Na$_{5}$SrCaP$_{3}$(100) surface (space group I$\bar{4}$m2), slab thickness = 9.9 Å | GGA-PBE | average nearest-neighbor distance: 2.912 Å | distance between the top and bottom atomic planes of the slab: 11.29 Å | shortest interatomic distance: 2.800 Å
TiNbSi$_{4}$(010) surface (space group Amm2), slab thickness = 3.5 Å | GGA-PBEsol | average nearest-neighbor distance: 2.463 Å | distance between the top and bottom atomic planes of the slab: 3.173 Å | shortest interatomic distance: 2.366 Å